{"compound": "P_Ni substitution at the Σ3 (111)[1-10] STGB in CsCl-type NiAl", "system": "1.76 solute atoms per nm²", "method": "PBEsol + Landauer transport", "remark": "the same calculation in r2SCAN missed its lab check on pure metals' clean boundaries; may not be converged", "segregation-induced change in GB specific resistance [fΩ m²]": 0.299, "area-specific resistance [fΩ m²]": 0.978, "average probability of electron reflection [%]": 51.4, "specific Landauer conductance (per unit area) [×10¹⁵ S/m²]": 0.5258}
{"compound": "isolated neutral Cu–Zr diatomic system", "system": "lowest electronic state found, head-on collision, by centre-of-mass energy", "method": "scalar-relativistic PBE0", "remark": "not checked against measurements", "minimum interatomic separation R_min in a collision at 1 eV [Å]": 1.857, "minimum interatomic separation R_min in a collision at 3 eV [Å]": 1.730, "minimum interatomic separation R_min in a collision at 10 eV [Å]": 1.510, "minimum interatomic separation R_min in a collision at 30 eV [Å]": 1.283, "minimum interatomic separation R_min in a collision at 100 eV [Å]": 1.028, "minimum interatomic separation R_min in a collision at 300 eV [Å]": 0.807}
{"compound": "Cl-terminated α-cristobalite SiO2(101) (4.9 Cl/nm²)", "system": "surface O atom (bonded to 2 Si; 2.9 Å below the surface's top heavy atom; one of 8 alike)", "method": "r2SCAN on r2SCAN+rVV10 geometries", "ground-state partial charge on O from Bader analysis [e]": -1.62, "final-state Bader charge of O, including the core-hole charge [e]": -0.90, "range of initial-state O 1s core-level shifts among like atoms (max − min) [eV]": 0.05}
{"compound": "slab model of the orthorhombic Pca21 Hf0.5Zr0.5O2 (111) surface (free-standing, 5 cation layers)", "system": "polar axis c, Hf and Zr in alternate planes, with 1 HCl taken up on each face per 45 Å² cell", "method": "one-shot HSE06 on r2SCAN+rVV10 orbitals and geometries", "remark": "not checked against measurements; sensitive to the arrangement of H; the k-mesh can miss a band edge", "ionization potential of the positively poled surface [eV]": 6.94, "VBM depth below the vacuum level of the negative polar face [eV]": 8.54, "depth of the conduction band minimum below the vacuum level of the positive polar face [eV]": 2.82, "P− surface electron affinity [eV]": 4.42, "computed electronic band gap (counting any surface states) [eV]": 4.12}
{"compound": "hafnium(IV) oxide", "system": "recoiling O atom, monoclinic baddeleyite structure, axes a < b < c, β = 99°, bonded to 4 Hf, 192-atom cell at 0 K, kicked along [0.99 -1 -0.94], 71° from pointing at a bonded neighbour, on a line that passes 0.1 Å from the O atom 3.6 Å ahead, one trajectory after a recoil of 14.3 eV", "method": "PBEsol on r2SCAN geometries", "remark": "not checked against measurements", "stored energy E_stored of the displacement damage after structural relaxation [eV]": 4.86}
{"compound": "bare Ru(0001)", "system": "reaction CH3S* → CH3* + S* at a full inhibitor layer of methanethiol (bound by MeSH → CH3S* + ½ H2; 6.3 per nm²), 1.57 nm² cell", "method": "RPBE//r2SCAN+rVV10", "remark": "r2SCAN+rVV10 missed its lab check on layers' densities and losses", "activation energy Ea [eV]": 0.70}
{"compound": "disilicon dinitride oxide", "space_group": "Cmc21", "system": "(V_O + H_i) complex, charge -1", "method": "DFT-r2SCAN", "Bader charge on a single Si atom at 1.1 Å from the defect centre [e]": 2.48, "Bader charge on a single Si atom at 1.9 Å from the defect centre [e]": 2.06, "Bader charge on a single N atom at 2.3 Å from the defect centre [e]": -2.29, "Bader charge on a single N atom at 2.5 Å from the defect centre [e]": -2.29, "Bader charge on a single N atom at 2.7 Å from the defect centre [e]": -2.30, "Bader charge on a single N atom at 2.8 Å from the defect centre [e]": -2.30}
{"compound": "CO(ads) → C(ads) + O(ads) on Ir(111)", "method": "r2SCAN+rVV10//rev-vdW-DF2", "remark": "not checked against measurements", "energy change of the surface reaction, each species adsorbed on its own [eV]": 1.18}